Relaxed structures from a DFT study of interstitial F in CaF2 (Fm-3m)

They can include metastable forms and reference structures, such as a clean host or a free molecule. Learned potentials proposed many of the starting structures, and made any amorphous part.

A periodic cell (Ca40F81, net moment 1 μB), relaxed in HSE06:
121
Lattice="-5.4386 8.1578 8.1578 -8.1578 8.1578 -5.4386 -8.1578 -5.4386 8.1578" pbc="T T T"
F -6.78 6.792 -4.085
F -6.797 4.086 -1.37
F -4.081 4.091 -1.363
F -9.51 6.794 -1.367
F -6.797 6.801 -1.365
F -9.533 9.507 -1.37
Ca -8.175 2.747 -0.021
Ca -2.707 2.742 -0.009
Ca -10.865 5.43 0.022
Ca -5.441 5.453 0
Ca -8.172 8.15 -0.006
Ca -10.881 10.865 -0.012
F -4.035 1.413 1.314
F -6.877 1.467 1.279
F -12.242 9.506 1.339
F -1.352 1.353 1.355
F -12.239 4.075 1.372
F -9.517 4.079 1.368
F -6.8 4.124 1.352
F -4.083 4.105 1.355
F -12.241 6.794 1.386
F -9.517 6.799 1.358
F -6.797 6.821 1.357
F -9.52 9.518 1.353
F -12.221 12.227 1.35
F -5.637 -0.199 2.52
Ca -2.728 -0.022 2.697
Ca -10.885 2.727 2.727
Ca -5.46 2.716 2.697
Ca -13.598 5.439 2.733
Ca -8.153 5.448 2.721
Ca -10.879 8.16 2.717
Ca -13.589 10.865 2.712
Ca -13.591 16.307 2.719
Ca -8.171 0.057 2.776
F -4.034 -1.405 4.132
F -4.099 1.338 4.057
F -12.236 1.36 4.079
F -9.533 1.381 4.1
F -6.841 1.409 4.128
F -14.955 4.074 4.082
F -12.236 4.084 4.09
F -9.521 4.093 4.09
F -6.802 4.094 4.071
F -4.084 4.059 4.067
F -14.955 6.795 4.101
F -12.235 6.801 4.114
F -9.518 6.804 4.069
F -6.791 6.81 4.072
F -14.948 9.511 4.09
F -12.233 9.515 4.064
F -9.511 9.523 4.067
F -14.95 12.223 4.07
F -12.238 12.233 4.067
F -14.915 14.949 4.072
F -6.877 -1.44 4.186
Ca -10.884 0.008 5.446
Ca -5.46 -0.022 5.435
Ca -13.596 2.711 5.43
Ca -16.33 5.433 5.43
Ca -5.431 5.432 5.426
Ca -10.876 5.45 5.45
Ca -8.153 8.158 5.426
Ca -16.311 10.865 5.439
Ca -10.875 10.886 5.425
Ca -13.591 13.596 5.43
Ca -8.175 -2.741 5.466
Ca -8.167 2.737 5.457
Ca -13.59 8.158 5.451
F -6.797 -4.089 6.805
F -9.517 -1.351 6.798
F -6.8 -1.367 6.843
F -12.236 1.371 6.803
F -9.521 1.371 6.812
F -6.802 1.351 6.813
F -14.97 4.07 6.79
F -12.247 4.079 6.798
F -9.521 4.093 6.812
F -6.781 4.067 6.786
F -17.678 6.792 6.798
F -14.963 6.787 6.801
F -9.517 6.821 6.77
F -6.793 6.79 6.784
F -17.669 9.505 6.803
F -14.95 9.513 6.807
F -12.219 9.519 6.767
F -9.503 9.539 6.775
F -17.661 12.214 6.82
F -14.962 12.244 6.787
F -12.238 6.801 6.873
Ca -13.64 5.399 8.118
Ca -8.126 5.42 8.139
Ca -10.822 8.216 8.144
Ca -8.153 0.002 8.167
Ca -10.876 2.731 8.169
Ca -16.308 8.157 8.165
Ca -19.033 10.863 8.166
F -9.411 6.719 9.438
F -9.517 -1.362 9.518
F -9.518 1.35 9.523
F -12.235 1.395 9.52
F -14.963 4.082 9.507
F -9.517 4.051 9.54
F -12.238 4.153 9.52
F -17.648 6.792 9.511
F -14.885 6.801 9.52
F -20.396 9.506 9.514
F -17.681 9.512 9.521
F -14.985 9.518 9.538
F -12.192 6.843 9.562
Ca -10.879 -0.003 10.879
Ca -13.59 2.732 10.877
Ca -16.308 5.446 10.876
Ca -10.822 5.424 10.935
Ca -19.031 8.152 10.871
F -12.233 1.344 12.234
F -12.219 4.048 12.238
F -14.95 4.088 12.232
F -17.681 6.802 12.231
F -14.985 6.819 12.237
F -14.962 4.068 14.963
